amorphous In-Ga-O with In:Ga = 1:2, O atom (neighbours Ga at 1.85 Å (which has 5 O), Ga at 1.91 Å (3 O), In at 2.12 Å (6 O); 2.61 Å from the defect) at an O vacancy holding one H (charge -1; as H on metal; the missing O was bonded to 2 Ga; nearest metals Ga at 1.4 Å, Ga at 1.7 Å, Ga at 2.6 Å, In at 2.9 Å and In at 3.5 Å) / LAK on r²SCAN geometries (remark: such values missed their lab check; a learned potential made the glass; metals trap two of the electrons, and in HSE06 such forms are almost never as stable as charge +1) / quadrupole coupling C_Q of ¹⁷O: 4.49 MHz / field-gradient asymmetry η: 0.42
amorphous In-Ga oxide (In:Ga = 3:1), O atom (bonded to 2 In and 1 Ga; 2.86 Å from the defect) at an O vacancy (charge +2; the missing O was bonded to 2 In and 1 Ga; nearest metals Ga at 2.3 Å, In at 2.5 Å, In at 2.5 Å, Ga at 2.6 Å and In at 2.9 Å) / LAK on r²SCAN geometries (remark: such values missed their lab check; a learned potential made the glass) / quadrupole coupling C_Q of ¹⁷O: 4.31 MHz
amorphous Ga-Zn-O with Ga:Zn = 1:5, O atom (bonded to 4 Zn; 3.46 Å from the defect) at an O vacancy (charge +2; the missing O was bonded to 4 Zn; nearest metals Zn at 1.6 Å, Zn at 1.9 Å, Zn at 2.2 Å, Zn at 2.5 Å and Zn at 3.1 Å) / HSE06 on r²SCAN geometries (remark: such values missed their lab check; a learned potential made the glass; includes a lasting rearrangement of the glass) / quadrupole coupling C_Q of ¹⁷O: -2.26 MHz
amorphous Ga-Zn-O with Ga:Zn = 2:1, O atom (bonded to 2 Ga and 1 Zn; 2.77 Å from the defect) at an O vacancy (charge 0; the missing O was bonded to 2 Ga and 1 Zn; nearest metals Ga at 1.7 Å, Zn at 1.7 Å, Ga at 2.4 Å, Ga at 3.2 Å and Ga at 3.5 Å) / DFT (r2SCAN) (remark: such values missed their lab check; a learned potential made the glass; the sign means little, as η is near 1) / quadrupole coupling C_Q of ¹⁷O: 5.43 MHz / field-gradient asymmetry η: 0.98